1. W₂SnTe₂S₂Se₂, 2D form: r2SCAN meta-GGA mean nearest-neighbour distance 2.532 Å, thickness between the outermost atoms 4.007 Å, cell parameter a 3.385 Å, length of lattice vector b 19.39 Å, average bond length from S to its 3 closest atoms 2.478 Å, average bond length from Te to its 3 closest atoms 2.936 Å
2. orthorhombic Pb₂SnS₃ (Immm): PET-OMAD-S (machine-learned potential) mean atomic volume 25.0 Å3/atom
3. monoclinic Sr₂SiO₄, Nb atom occupying a Si lattice site, 1-in-4 replacement: r2SCAN meta-GGA substitutional energy 3.05 eV
4. L12 Ni₃Sn (Pm3̄m), Na atom occupying a Sn lattice site, 1-in-8 replacement: GGA-PBEsol (remark: doubtful) total spin moment m_s of the cell 0.823 μB
5. monoclinic HfPtS₄ (C2/m): DFT-LDA conduction-band effective mass 0.51 m0
6. rhombohedral CoSnF₆ (R3̄), (101̄0) surface, thickness t = 7.6 Å: r2SCAN meta-GGA conduction band minimum below the vacuum level 5.92 eV
7. tetragonal SrRhAuGa₂ (P4/nmm), (110) surface, thickness t = 8.7 Å: PET-MAD-S 1.6 (machine-learned potential) γ_surf 1.08 J/m2
8. ScGeTe, thin (100)-oriented layer, ~10 Å thick, indexed on the ordered crystal's axes, outermost Te replaced by S: GGA-PBEsol mean nearest-neighbour distance 2.654 Å, thickness between the outermost atoms 7.791 Å, first-neighbor distance from a substitutional site to the film's host atoms 2.517 Å
9. tetragonal Ti₂Co₂Pd (P4/mbm), (100) surface, thickness t = 6.7 Å: GGA-PBEsol γ_surf 2.37 J/m2
10. orthorhombic AgNi₂GaF₈ (Cmmm), neutral antisite Ga on the Ni sublattice, periodic cell with 24 atoms: r²SCAN+rVV10 total spin moment m_s of the cell 5.094 μB, highest spin moment of any atom 1.690 μB
11. tetragonal UAsS (P4/nmm): TM D(E) averaged from about 0.2 eV below to about 0.2 eV above E_F 1.335 states/eV per atom, spin polarization near the Fermi level 83.40 %, highest spin moment of any atom 2.240 μB; vs experimental value: ordered moment 1.2 μB (ZrSiS type, for U)
12. tetragonal Co₅NiSe₈ (I4̄m2), neutral interstitial Ni, vs. pure elements, 28 atoms/cell: DFT-LDA (remark: doubtful: it includes the strain energy of another functional's geometry) formation energy 0.06 eV
13. wurtzite ZnO (P63mc), Co substituting for Zn, 1 in 24: HSE06 hybrid DFT (remark: doubtful: it includes the strain energy of another functional's geometry) substitutional energy 0.00 eV
14. orthorhombic Pb₅CdS₃Se₃ (Pmm2), neutral Pb-site vacancy (site 4 of 5), vs. pure elements, 24 atoms/cell: PET-OMAD-S (machine-learned potential) formation energy 1.96 eV
15. TaPt₂Si₃, thin (010)-oriented layer, thickness ≈ 9 Å, indices referred to the ordered cell: r2SCAN meta-GGA work function 4.15 eV
16. tetragonal Ag₅Ga₄ (I4/mmm), (110) surface, thickness t = 14.0 Å: AM05 work function 4.16 eV
17. monoclinic CoTiRhSe₄ (Cm), (010) surface, thickness t = 8.7 Å: r2SCAN meta-GGA D(E) averaged from about 0.2 eV below to about 0.2 eV above E_F 0.308 states/eV per atom, spin polarization near the Fermi level -0.39 %, highest spin moment of any atom 2.026 μB
18. tetragonal BaCaLa (P4/nmm), (100) surface, thickness t = 3.9 Å: r2SCAN meta-GGA (remark: doubtful: a label or description may not fit the structure that was computed) γ_surf 0.48 J/m2
19. monoclinic Mg₃Pt₇ (C2/m): GGA-PBEsol mean atomic volume 15.1 Å3/atom
20. monoclinic Nb₅In₂ (C2/m), (100) surface, thickness t = 9.9 Å: WC D(E) averaged from about 0.2 eV below to about 0.2 eV above E_F 0.809 states/eV per atom
21. orthorhombic HfSnO₄ (Cmmm), Bi atom occupying a Sn lattice site, 1-in-8 replacement: r2SCAN meta-GGA total spin moment m_s of the cell 1 μB, highest spin moment of any atom 0.169 μB
22. cubic MoFe₂Al (Fm3̄m), (110) surface, thickness t = 8.2 Å: r2SCAN meta-GGA (remark: not the ground state; doubtful) work function 4.55 eV
23. orthorhombic MoSTe (Pmmn): sX-LDA calculated smallest valence-to-conduction band gap at the same k-point 1.169 eV
24. CaZn2Al2 (P4/nmm), (110) surface, 8.3 Å film: OFR2 work function 3.85 eV
25. TiNiSnS₃, 2D form: DFT-LDA work function 4.21 eV
26. rhombohedral Hf₂CSn (R3̄m), neutral interstitial Hf, periodic cell with 28 atoms: MS-PBEl D(E) averaged from about 0.4 eV below to about 0.4 eV above E_F 0.446 states/eV per atom
27. CaNiAl (Pbcm), (010) surface, 3.7 Å film: GGA-PBEsol D(E) averaged from about 0.2 eV below to about 0.2 eV above E_F 0.678 states/eV per atom
28. monoclinic HgSbTeI (Cm): PET-OMat-S (machine-learned potential) ΔE_f -0.24 eV/atom
29. KInTe2 (I4/mcm): GGA-PBEsol ΔE_f -0.67 eV/atom
30. monoclinic Nb₂RuTe₄ (C2/m), (110) surface, thickness t = 10.6 Å: r²SCAN+SOC work function 4.68 eV
31. tetragonal Zn₃P₂, vanadium atom occupying a Zn lattice site (site 3 of 3), 1-in-24 replacement: r2SCAN meta-GGA substitutional energy 0.30 eV
32. L12 Fe₃Ga (Pm3̄m): PBEsol+DMFT maximum long-time d-shell magnetic moment in the paramagnetic phase 1.649 μB, instantaneous d-shell moment (maximum over sites) 2.256 μB